With r²SCAN-D4//ωB97X-D3(BJ), we obtain for the gas-phase dissociation AlMe → Al + CH3 (remark: not checked against measurements) a bond dissociation energy at 0 K of 2.80 eV.

Calculations on one Ne atom in a-C:H with 36 at.% H (modeled as C96H54) (at one cell's lowest site, centred 2.38 Å from the nearest atom of the undisturbed glass, closest contact Ne to H 2.43 Å, at rest) with r²SCAN+rVV10 (remark: the glass is a bond-switching model) yield a net charge on the Ne atom by Bader partitioning of -0.03 e, a Δr_max of the host atoms of 0.07 Å and a glass strain energy of 0.01 eV.

With r²SCAN ΔSCF on r²SCAN+rVV10 geometries, we obtain for a C atom (in C9H17HfN2; bonded to 3 H and N; one of 4 alike) of the adsorbed product of the step HfCp(NMe2)3 → Hf(C5H5)(NMe2)2* + NMe2* on bare monoclinic HfO2(-111) (coverage 0.76 per nm²) (remark: its lab check passed, but had no case like this; the product may have lower forms) a C 1s core-electron binding energy (CEBE) from the adsorbate-free substrate's vacuum level on a scale anchored to one measured line of 290.76 eV.

Calculations on aqueous-phase [Co(NO3)(H2O)5]2+ (octahedral, singlet, ligand bound by 1 O; ligand, in any protonation state: nitrate) with ωB97M-V/SMD//B3LYP-D4 with 12 explicit outer waters yield a total IAO charge on the outer water molecules of 0.82 e.

Calculations on the reaction SiH2(NEt2)2 → SiH(NEt2)2* + H* (SiH2(NEt2)2 = bis(diethylamino)silane) at a full inhibitor layer of aniline (bound by aniline → C6H6N* + ½ H2; 2.6 per nm²), less one molecule per cell, on clean molybdenum (110) surface (1.54 nm² cell, gas at 10 Pa) with transition-state theory on rev-vdW-DF2//r²SCAN+rVV10 (remark: not checked against measurements; with estimated vibrations) yield an Arrhenius activation energy of the reaction from the adsorbed state at 250 °C of 0.21 eV, a common logarithm of the forward reaction rate coefficient (per second, from the adsorbed state) at 250 °C of 11.0, a log10 of the reverse rate constant in s⁻¹ at 250 °C of 10.2 and a log10 of the reactive sticking probability at 250 °C of 0.0.

Calculations on a surface Ir atom (bonded to H and 9 Ir, and to Si of the adsorbate; 0.2 Å above the adsorbate-free surface's top heavy atom; one of 5 alike) beside reacted trisilylamine (split into H3NSi3 (on Ir) and 6 × H (on Ir)) on adsorbate-free Ir(111) (coverage 0.98 per nm²) with r²SCAN on r²SCAN+rVV10 geometries (remark: other products may be lower) yield a ground-state Bader charge of Ir of -0.39 e, a Bader charge on Ir in the core-hole state, including the charge of the hole of -0.51 e and a difference between the highest and lowest initial-state Ir 4f7/2 shifts of like atoms of 0.16 eV.

With r²SCAN+rVV10, we obtain for the reaction N2H4 → NHNH2* + H* (dissociative adsorption) on Ru(0001), with a quarter layer of O in hcp hollows (2×2) (1.01 nm² cell) a QTAIM (Bader) charge of the reacting Ru atom at the transition state of 0.19 e, a QTAIM (Bader) charge of the reacting O atom at the transition state of -1.06 e, a QTAIM (Bader) charge of the reacting N atom at the transition state of -0.76 e and a QTAIM (Bader) charge of the reacting H atom at the transition state of 0.57 e.

Calculations on the gas-phase reaction AlH2(CH3) → AlH + CH4 with PBE0-D3(BJ) (remark: not checked against measurements) yield a molar reaction enthalpy at 298 K of 115.6 kJ mol⁻¹ and a molar reaction entropy at 298 K, 1 bar of 99 J/(mol K).

Calculations on O vacancy with added Cl near the amorphous Al2O3/amorphous InGaZnO4 interface (0.6 Å into the amorphous Al2O3 from interface 1) with HISS (remark: one site in one model; shallow levels aren't counted) yield a stable charge state across the a-InGaZnO4 band gap of 1 e.

Calculations on wurtzite AlN with 33.3% Ca and 16.7% V on the cation sublattice (stress-free, one quasi-random Al24Ca16V8N48 cell) with r2SCAN (remark: not checked against measurements) yield an a lattice parameter of 3.334 Å and a c-axis length of 5.342 Å.

Calculations on the reaction PH* → P* + H* (decomposition of an adsorbed fragment; the group's H moves to a surface Si atom that is two bonds from its site) bridging the two atoms of one dimer (Si and Si) on Si0.5Ge0.5(001)-(2×1) at the Si in-plane lattice parameter (ε = −2.0%), otherwise clean (2.36 nm² cell) with RPBE//r²SCAN+rVV10 (remark: not checked against measurements; one random arrangement of the alloy; the path was followed in a higher electronic state) yield a reaction energy (negative = exothermic) of 0.08 eV.

Calculations on the etch step COF2(g) → COF (on 1 Ge) + F (on 1 Ge) (COF2 breaking its C-F bond) on clean Ge(100)-p(2×2) with asymmetric dimers (1.28 nm² cell) with transition-state theory on r²SCAN+rVV10 (remark: not checked against measurements) yield a base-10 logarithm of the reaction rate in s⁻¹ per unoccupied site, starting from the gaseous reactant at 1 Torr and 250 °C of 3.2, a base-10 logarithm of the reaction rate in s⁻¹ per unoccupied site, starting from the gaseous reactant at 1 Torr and 600 °C of 2.2, a log₁₀ of the surface reaction rate constant k (s⁻¹) from the adsorbed state at 25 °C of 8.6, a log₁₀ of the surface reaction rate constant k (s⁻¹) from the adsorbed state at 250 °C of 10.4 and a log₁₀ of the surface reaction rate constant k (s⁻¹) from the adsorbed state at 600 °C of 11.3.

Calculations on F2 on mono-F-terminated Si(100)-(2×1), both dimer atoms carrying one F each (coverage 0.85 per nm², intact) with r²SCAN+rVV10 (remark: at best metastable, as a reacted form is lower in r2SCAN+rVV10) yield a Bader charge on the adsorbate (net, positive for electron loss) of -0.07 e and a vacuum energy level shift on adsorption of -0.04 eV.

With transition-state theory on rev-vdW-DF2//r²SCAN+rVV10, we obtain for the etch step (*N)2SiF2 + HF(g) + NH3(g) → (*N)SiF3 + *NH + NH3(g) (HF breaking the Si-N back bond, with NH3 as the proton's relay; once the site has reacted with 1 HF) on amorphous Si3N4 with 4.3 NH2 and 4.3 NH per nm² (at the Si that starts bonded to F at 1.59, F at 1.61, N at 1.73 and N at 1.75 Å, whose 1.75 Å bond breaks, 1.16 nm² cell) (remark: r2SCAN+rVV10 missed its lab check on barriers; a lower path may exist; its edge-sharing tetrahedra may be unusually reactive; one patch of a glass that a learned potential made; one site of one small amorphous model; the surface is metastable, as it has a lower form) a log₁₀ of the surface reaction rate constant k (s⁻¹) from the adsorbed state at 25 °C of -11.5, a log₁₀ of the surface reaction rate constant k (s⁻¹) from the adsorbed state at 250 °C of -2.0 and a log₁₀ of the surface reaction rate constant k (s⁻¹) from the adsorbed state at 600 °C of 3.0.

Calculations on the surface reaction MoOI4(a) → MoI4(a) + O(a) on the Si termination of hexagonal MoSi2(10-11) with rev-vdW-DF2 (remark: this method puts whole depositions too far uphill; the surface itself rearranges) yield a ΔE of reaction with adsorbates at infinite separation of -0.65 eV.

Calculations on polar orthorhombic Hf0.5Zr0.5O2 (space group 29) with cation-site Co at 6.25% and compensating O vacancies on 3.12% of the O sublattice (stress-free, one quasi-random Hf15Zr15Co2O62 cell) with PBEsol (remark: not checked against measurements) yield an a lattice parameter of 5.218 Å, a b of 5.033 Å and a c-axis length of 5.069 Å.

Calculations on titanium replacing gallium in GaN (charge 0, spin 1/2, about Cs symmetry, nucleus: Ga with 4 N at 1.94 to 1.96 Å, 3.23 Å from the atom with the most spin, mean of 2 alike) with HSE06 yield a Voronoi spin population of the atom of 0.006 electrons, a local s-channel spin population (PAW-sphere projection) of 0.002 electrons, an atomic p spin population ρp (PAW sphere) of 0.003 electrons and a d-orbital spin population in the atom's PAW sphere of 0.001 electrons.

Calculations on carbon-doped ZrO2, monoclinic P21/c polymorph, 3.12% cation-site doping (stress-free, one quasi-random Zr31CO64 cell) with r2SCAN (remark: not checked against measurements) yield a calculated energy gap (counting any defect levels) of 4.2 eV.

With r²SCAN+rVV10, we obtain for Ge-substituted rutile TiO2 (1 Ge_Ti per 8-f.u. cell) ((001) film at +2% biaxial strain, space group P-1, the ideal rutile cell's axes a ≤ b) (remark: this method missed its lab check; functionals disagree on whether it's polar; r2SCAN+rVV10 missed a lab check of how strain shifts anatase's soft mode; undoped rutile TiO2 comes out much too soft) a soft phonon frequency for polarization along a of 29 cm-1, a soft-mode frequency along the b axis of 29 cm-1, a frequency of the soft mode polarized along c of 98 cm-1, a soft-mode dielectric strength normalised to the sum over all polar phonons (E ∥ a) of 0.69, a relative contribution of the soft mode to the lattice dielectric constant along b of 0.71 and a relative contribution of the soft mode to the lattice dielectric constant along c of 0.58.

With LAK on r²SCAN geometries, we obtain for Si-substituted R3m InGaZnO4 (Ga-site fraction 6.25%, dopant density 7.7×10²⁰ cm⁻³) (crystal with Ga and Zn in separate layers, periodic array of neutral dopants, at the undoped r2SCAN lattice, no spin-orbit coupling) (remark: not checked against measurements) a VBM energy of the doped crystal relative to the pristine VBM, after alignment at the host cores of -0.038 eV, a VBM spectral weight of 96 %, a silicon character of the valence band edge of 0.0 %, a doping-induced conduction band edge shift (aligned at the host cores) of -0.034 eV, a CBM spectral weight of 99 % and a proportion of the CBM wavefunction residing on Si of 0.7 %.

With RPBE//rev-vdW-DF2, we obtain for adsorbed PtO on Pt(111) (remark: the same calculation in rev-vdW-DF2 missed its lab check on binding energies) a harmonic ΔG_ads at 200 °C, 10 Pa of -1.95 eV, a harmonic ΔG_ads at 300 °C, 10 Pa of -1.69 eV and a harmonic ΔG_ads at 400 °C, 10 Pa of -1.44 eV.

Calculations on an In atom (bonded to 6 O at 2.13 to 2.38 Å) in amorphous InGaZnO4 of low density (5.53 g/cm³) (defect-free, quenched sample 7) with r²SCAN with semicore states (remark: such values missed their lab check, which had only other elements; a learned potential made the glass) yield a C_Q(¹¹⁵In) of 174 MHz.

Calculations on the reaction O-H* + Ru(acac)3 → O-Ru(acac)2* + Hacac (Ru(acac)3 = tris(acetylacetonato)ruthenium) at a full inhibitor layer of acetic acid (bound by AcOH + OH* → C2H3O2* + H2O; 3.4 per nm²) on amorphous SiO2 with 4.1 OH per nm² (1.45 nm² cell) with optB88-vdW//r²SCAN+rVV10 (remark: not checked against measurements; one patch of a glass that a learned potential made; the slab has a lower form) yield a ΔEr for forming the adsorbed products from the non-interacting reactants of 0.18 eV and a reaction energy from the separated reactants to the separated products of 0.69 eV.

With ωB97M-V//ωB97X-D3(BJ), we obtain for gaseous CH3CO⁻ (anion of: acetyl radical) a lowest-energy spin multiplicity of 1.